With PBEsol+D3(BJ), we obtain for In4Al2P3As3 [No. 156] a hole mass (harmonic mean over directions) of 0.117 m_e.